Calculated properties

O vacancy near the interface in HfO2/SiO2/Si(001), 2.3 Å into a-SiO2 from interface 3, where SiO2 meets HfO2 (second interface), site with 2 bonds to Si
functional: HSE06
remark: one site in one model; includes a wider rearrangement of the stack; not converged with the cell's size; this method missed its lab check
energy of the +2/0 charge transition level above the valence-band maximum of silicon: 0.00 eV
(+2/0) charge transition level below the CBM of Si: 1.13 eV
(+2/0) charge transition level above the VBM of amorphous HfO2: 3.21 eV
thermodynamic transition level (+2/0), energy below the conduction band minimum of amorphous HfO2: 2.34 eV
(+2/0) charge transition level above the VBM of amorphous SiO2: 3.82 eV
thermodynamic transition level (+2/0), energy below the conduction band minimum of amorphous SiO2: 3.65 eV

hafnium on the silicon site near the HfO2/silicon(001) interface, interface 2: lower (001) Si face in contact with HfO2, site 0.4 Å inside a-HfO2, coordinated by 2 O + 2 Si
functional: TASK
remark: one site in one model; one charge is only metastable; includes a wider rearrangement of the stack; not converged with the cell's size; the same calculation in HSE06 missed its lab check
energy of the +2/+1 charge transition level above the valence-band maximum of silicon: -0.23 eV

O-vacancy defect near the interface between SiO2 and Si(111), within a-SiO2, 2.4 Å beyond interface 1, first shell of 2 Si
functional: TASK
remark: one site in one model; one charge is only metastable; the carrier is trapped on other atoms nearby; its rebonding leaves an atom further out short of a bond; the same calculation in HSE06 missed its lab check
energy of the +2/+1 charge transition level above the valence-band maximum of silicon: -0.27 eV
energy of the +1/0 charge transition level above the valence-band maximum of silicon: -1.65 eV

silicon monovacancy near the interface of Si4O5N2 with the (001) face of silicon, 7.7 Å into Si from interface 1, 4-fold Si-coordinated site
functional: HISS
remark: one site in one model; one charge is only metastable; a nearby site is lower; a lower state of another sort isn't counted; the same calculation in HSE06 missed its lab check
energy of the +2/+1 charge transition level above the valence-band maximum of silicon: -0.08 eV

P occupying a lattice site of Si with additional H near the interface between a film of Si3N4 and its Si(001) substrate, 1.2 Å from interface 1 on the Si side
functional: HSE06
remark: one site in one model; one charge is only metastable; this method missed its lab check
energy of the +1/0 charge transition level above the valence-band maximum of silicon: -0.02 eV